DFT results

HSE06 predicts that a calcium-on-yttrium substitution neighboring an oxygen monovacancy in cubic yttrium(III) oxide (charge 0, spin 1/2, on the Y site with 6 O at a mean 2.28 Å, about C1 symmetry, nucleus: O with 4 Y at 2.23 to 2.30 Å, 2.23 Å from the atom with the most spin) has an integrated p spin density inside the atomic PAW sphere of 0.008 electrons.

harmonic transition-state theory on r²SCAN+rVV10//rev-vdW-DF2 gives the surface reaction CH3C(CH2)N_ads → CH2C(CH2)N_ads + H_ads on NiSi(010) terminated by both Ni and Si atoms (axis convention b < a < c) (remark: the same calculation in rev-vdW-DF2 missed its lab check on barriers) a log10(k_1/s⁻¹), forward step, T = 200 °C of 6.7, a log10(k_1/s⁻¹), forward step, T = 300 °C of 7.7, a log10(k_1/s⁻¹), forward step, T = 400 °C of 8.4 and a log₁₀(k_−1/s⁻¹), reverse step, per site with θ = 1 for each reacting adsorbate, T = 300 °C of 5.2.

PBEsol on HSE06 geometries predicts that an O vacancy (charge +2; 2.0 Å into the amorphous SiO2 from the interface; nearest its centre are O at 1.4 Å, Si at 1.8 Å and Si at 2.3 Å) in a stack of SiO2 on (11-20) 4H-SiC (remark: atoms' shifts narrowly missed their lab check; one small model of the interface; atoms move off their sites) has an initial-state O 1s binding energy shift due to the defect, for a single atom 1.4 Å from the defect centre of 1.92 eV, an initial-state Si 2p binding energy shift due to the defect, for a single atom 1.8 Å from the defect centre of 2.01 eV, an initial-state Si 2p binding energy shift due to the defect, for a single atom 2.3 Å from the defect centre of 2.38 eV, an initial-state O 1s binding energy shift due to the defect, for a single atom 2.4 Å from the defect centre of 1.99 eV, an initial-state C 1s binding energy shift due to the defect, for a single atom 2.7 Å from the defect centre of 1.92 eV and a defect-induced O 1s core-level binding energy shift (initial-state approximation, mean of 2 atoms at 2.8 Å from the defect centre) of 1.63 eV.

r²SCAN+rVV10 on rescaled r²SCAN geometries gives one O atom captured by the Zr monovacancy in hexagonal zirconium boride [P6/mmm, #191] (O uptake from H2O with H2 evolution, at a site bordered by 2 B, counting the cost of creating the vacancy by moving one Zr to its elemental phase) (remark: not checked against measurements) a dissolution energy neglecting zero-point vibrations of 7.35 eV and a dissolution energy with r2SCAN zero-point correction of 7.15 eV.

PBE0-D3(BJ)/SMD//B3LYP-D4 predicts that the aqueous reaction HCl + Zr(OH)3(OZrF2(OH)) → ZrF2Cl(OH) + Zr(OH)4 (undissociated molecules at 1 mol/L in pure water, no explicit solvent) (remark: checked against only a few measurements) has a G(products) − G(reactants) at 25 °C of -20.3 kJ mol⁻¹.

DD-PBE0 on HSE06 geometries predicts that a beryllium-on-boron substitution neighboring a nitrogen monovacancy in c-boron nitride (charge -1, spin 1/2, about Cs symmetry, nucleus: N with 4 B at 1.54 to 1.56 Å, 1.54 Å from the atom with the most spin, mean of 2 alike) has a ¹⁴N isotropic hyperfine coupling constant of 4.37 MHz, a nitrogen-14 anisotropic hyperfine parameter (A∥ − a)/2 of 1.33 MHz, a C_Q(¹⁴N) of 0.18 MHz and an atomic spin population (Voronoi partitioning) of 0.023 electrons.

ωB97M-V//r²SCAN+rVV10 predicts that the reaction Mn(PEt3)2* + 2 Cl* → Mn vacancy + MnCl2(PEt3)2(g) at a top Mn atom (originally bonded to 5 Cl) on MnCl2(10-14) surface (1.58 nm² supercell) (remark: not checked against measurements; a state may be metastable) has an E_des of the etch product of 2.62 eV.

DD-PBE0 on HSE06 geometries gives a silicon-on-aluminum substitution neighboring a titanium-on-aluminum substitution in aluminium nitride (charge 0, spin 1, about C1 symmetry, nucleus: Al with 4 N at 1.83 to 1.91 Å, 3.14 Å from the atom with the most spin) a quadrupole coupling constant C_Q(²⁷Al) of -4.07 MHz and an atomic spin population (Voronoi partitioning) of 0.006 electrons.

harmonic transition-state theory on rev-vdW-DF2 gives the dissociation of adsorbed Si3H8 into adsorbed SiH3SiHSiH3 and H on I-covered, Si-terminated tetragonal MoSi2(112) (5.6 I nm⁻²) (supercell area of 1.24 nm²) (remark: this method missed its lab check on clean surfaces' barriers; the barrier may be far too high, as the path may not begin at the reactant's lowest pose; the surface itself rearranges; the layer rearranges into a higher form than its reference, and a lower one may exist; the search may have missed a lower arrangement of the layer) a log₁₀ of the reaction probability per gas-surface collision at 300 °C, without blocking by the layer of -11.9.

RPBE gives Sc at the Σ17 (410)[001] symmetric tilt grain boundary in fcc Cu (1.26 solute atoms per nm²) (remark: the same calculation in r2SCAN missed its lab check) a solute segregation energy from its most stable site in bulk Cu to the most favourable segregation site (negative for exothermic segregation) of -1.27 eV.

r²SCAN-D4/SMD//B3LYP-D4 with no outer waters gives the aqueous conversion of [WCl2(OH)4]²⁻ (octahedral, triplet) to [WOCl2(OH)2]²⁻ (trigonal bipyramidal, singlet) (any H2O consumed or released counted as liquid water) (remark: not checked against measurements) a Gibbs energy change under standard-state conditions at 25 °C of 57.7 kJ mol⁻¹.

PBE0-D3(BJ)//ωB97X-D3(BJ) predicts that the formation of MoH(CH2CHCHCH2)2(SiH3) from Mo(CH2CHCHCH2)2 and SiH4 by gas-phase oxidative addition (remark: the same calculation in ωB97M-V missed its lab check on transition metals' reaction enthalpies; the bond is only partly broken in the product) has an enthalpy of reaction at 298 K of -151.2 kJ mol⁻¹.

r²SCAN molecular dynamics predicts that the recoil ejection of SiH2F from the surface of Si(110):H (1 H per top Si) + 3.2 HF/nm² (individual trajectory after a 5.3 eV surface-normal kick toward the vacuum on SiH2F as a whole, linked to the slab by 1 Si–Si bond, its Si located 0.95 Å below the uppermost atom, 1.25 nm² cell at 0 K) has a largest displacement of any substrate atom when the SiH2F fragment breaks free of the surface of 1.84 Å.

optB88-vdW//rev-vdW-DF2 predicts that the reaction 4 W(s) + Zn(C2H5)2(g) → 4 WC(s) + Zn(s) + 5 H2(g) (remark: this method missed its lab check, putting depositions too far uphill) has a reaction energy (electronic) of -1.36 eV, a Gibbs free energy change at 200 °C for gaseous reactants and products each at 1 bar of -4.20 eV, a Gibbs free energy change at 300 °C for gaseous reactants and products each at 1 bar of -4.58 eV and a Gibbs free energy change at 400 °C for gaseous reactants and products each at 1 bar of -4.96 eV.

RPBE//r²SCAN+rVV10 gives the reaction S(g) → S(surface) on initially bare Nb(110), after adsorbing 4.3 S per nm² (0.92 nm² cell) (remark: r2SCAN+rVV10 missed its lab check) an average ΔE of reaction over the coverage range from zero to the present coverage of -6.03 eV.

rev-vdW-DF2 predicts that the transition state for diffusion of B into the Si-terminated MnP-type RhSi(011) surface (b < a < c setting, 1.3 B/nm², between the best surface site and the best site within 2.15 Å of the surface) has a maximum displacement of the host atoms of 0.64 Å and a host strain energy E_strain of 1.37 eV.

r²SCAN+rVV10 on rescaled r²SCAN geometries gives one I atom captured by the Ta monovacancy in hexagonal tantalum(III) nitride [P-6m2, #187] (I coordination: 6 N + 8 Ta, vacancy E_f included, I ref.: HI with H2 evolved, Ta ref.: pure element) (remark: not checked against measurements) a dissolution energy neglecting zero-point vibrations of 9.13 eV and a dissolution energy with r2SCAN zero-point correction of 9.15 eV.

PBEsol gives the band of the skeletal bend at Mo bonded to Cl, Ge and two O (one mode per cell) at the reacting site after the step Ge-H* + MoO2Cl2 → Ge-MoO2Cl* + HCl on Ge(111):H with one H on every atop site (1.2 nm² surface cell) (remark: not checked against measurements; the product may have lower forms) an out-of-plane IR intensity per cell of 1.0 km/mol.

LAK on r²SCAN geometries gives an O atom (bonded to 3 Ga; 3.83 Å from the defect) at an O vacancy (charge 0; the missing O was bonded to 3 Ga; nearest metals Ga at 1.4 Å, Ga at 1.7 Å, Ga at 2.5 Å, Ga at 3.3 Å and Ga at 3.4 Å) in amorphous Ga2O3 (remark: such values missed their lab check; a learned potential made the glass) an electric quadrupole coupling constant C_Q of the O-17 nucleus of 4.26 MHz.

r²SCAN+rVV10 with HSE06 band edges gives a manganese-on-cadmium substitution in wurtzite cadmium(II) sulfide (under the most favourable growth conditions for the dopant, Δμ_Mn = -0.76 eV and Δμ_Cd = 0 eV relative to the elemental phases) (remark: not checked against measurements) a formation energy at the VBM for charge state 0 of 0.10 eV and an E_form (E_F at midgap) of 0.10 eV.

PBE0-D3(BJ) on r²SCAN+rVV10 geometries predicts that the reaction B-O + HBr → B-Br + H-O of one molecule with one B-O bond in borophosphosilicate glass (Si28B6P4O75, B:P:Si = 3:2:14) (attack at B 3-fold coordinated by O, leaving O linked to 1 B and 1 Si with a 134° bond angle, one 1.35 Å bond chosen for low product energy) (remark: not checked against measurements; the glass is a bond-switching model) has an E(pre-reaction complex) − E(empty glass) − E(free molecule) of 0.15 eV.

r2SCAN gives tellurium diffusion in the Rh lattice (remark: this method missed its lab check) an activation energy for diffusion (including any defect formation energy) of 3.14 eV.

r²SCAN on HSE06 geometries predicts that a carbon-on-oxygen substitution neighboring a magnesium-on-hafnium substitution in hafnium zirconate [Pc, #7] (polar orthorhombic, layer-by-layer Hf/Zr ordering on (001), defect charge -1, total spin 1/2, O site (nearest neighbors: 2 Hf + 1 Zr, avg. 2.11 Å), defect point group ≈ C1) has a net unpaired spin on all carbon atoms combined of 0.61 electrons, a net unpaired spin on all hafnium atoms combined of 0.06 electrons, a net unpaired spin on all magnesium atoms combined of 0.01 electrons, a net unpaired spin on all oxygen atoms combined of 0.25 electrons and a net unpaired spin on all zirconium atoms combined of 0.07 electrons.

transition-state theory on HSE06-D3(BJ)//r²SCAN+rVV10 gives the reaction NH3(g) → NH2* + H* (dissociative adsorption; NH2 goes to the Ga atom and H to the N atom) at two top atoms that face each other across a trough (bare Ga and bare N) on clean GaN(10-10) surface (1.32 nm² supercell) (remark: r2SCAN+rVV10 missed its lab check on barriers) a log k (base 10, s⁻¹) referenced to the adsorbed state, T = 700 °C of 12.4, a log k (base 10, s⁻¹) referenced to the adsorbed state, T = 900 °C of 12.5 and a log k (base 10, s⁻¹) referenced to the adsorbed state, T = 1100 °C of 12.6.

ωB97M-V//ωB97X-D3(BJ) gives gaseous MnH (name: manganese monohydride) (remark: a ground state's spin is unsure) an adiabatic electron affinity (AEA) of 0.93 eV.

PBEsol ΔSCF on r²SCAN+rVV10 geometries gives a C atom (in C8H21HfN2; bonded to 3 H and C; one of 4 alike) of the adsorbed product of the step O-Hf(NEt2)3* → O-HfH(NEt2)2* + EtN=CHMe (earlier: Hf(NEt2)4 binds at O-H and loses NEt2 as HNEt2) on α-cristobalite SiO2(101) with 4.9 single silanols per nm² (coverage 0.61 per nm²) (remark: not checked against measurements; the product may have lower forms) a core-level C 1s binding-energy shift (relative to C bonded to 3 H and C in gaseous Hf(NEt2)4) of 0.05 eV.

r2SCAN gives a substitutional H on an O site in amorphous indium niobium oxide (In/Nb = 5/1) (0 charge state, H–In bond lengths 1.84 Å and 1.93 Å, shortest H···O distance 2.51 Å) (remark: a learned potential made the glass) a Bader charge of H of -0.43 e.

r²SCAN+rVV10 gives the band of the antisymmetric Hf-O stretch of O bonded to three Hf and Mo (mixed with the Hf-O stretch of O bonded to Hf and Mo; Mo-O stretch of O bonded to three Hf and Mo; one mode per cell) at the reacting site after the step O-H* + MoO2Cl2 → O-MoO2Cl* + HCl on hydroxylated monoclinic HfO2(-111) slab carrying 2.3 bridging and 2.3 terminal OH groups per square nanometer (1.3 nm² surface cell) (remark: the product may have lower forms; less sure, as it couples to atoms that were held) a portion of the band attributable to the stated motion of 41 %.

r2SCAN gives a magnesium-on-gallium substitution neighboring lithium in an interstitial position in gallium monoarsenide (most stable geometry for each charge state) an Ω_rel at q = 0 of 14.8 Å³, a lowest (most negative or least positive) strain derivative of the formation energy among defect orientations, (001) biaxial tension, q = 0 of -81 meV/%, a maximum dE_f/dε over defect orientations for biaxial tensile strain in the (001) plane, charge state 0 of -68 meV/%, a strain sensitivity of the defect formation energy under [110] uniaxial tensile stress, signed minimum over orientations (q = 0) of -40 meV/% and a dE_f/dε for uniaxial stress ∥ [110] (ε > 0 in tension, q = 0, max. over orientations) of -26 meV/%.

r2SCAN predicts that a Zn atom (bonded to 4 O; 3.80 Å from the defect) at an O vacancy (charge +2; the missing O was bonded to 1 Ga and 2 Zn; nearest metals Zn at 2.0 Å, Ga at 2.0 Å, Zn at 2.2 Å, Ga at 3.2 Å and Zn at 3.2 Å) in amorphous Ga-Zn oxide (Ga:Zn = 1:2) (remark: such values missed their lab check; a learned potential made the glass; includes a lasting rearrangement of the glass) has a C_Q(⁶⁷Zn) of 31.6 MHz and a η (EFG) of 0.68.

optB88-vdW//rev-vdW-DF2 gives Si2Cl6 adsorbed on Si-terminated Mo3Si(110) precovered with 5.9 Br per nm² (1.35 nm² cell) (remark: the same calculation in rev-vdW-DF2 missed its lab check on clean surfaces) an adsorption energy, with more negative values meaning stronger binding of -0.59 eV.

r²SCAN+rVV10 gives anatase-type TiO2 with Ti-site co-doping by 3 Ta and 1 Li per 16 formula units (minimum-energy configuration among those examined, at zero applied stress) (remark: this method missed its lab check; the rutile cell can't hold a distortion that may lower it; these methods wrongly put other TiO2 phases below rutile) an energy relative to rutile of 22.8 meV per formula unit.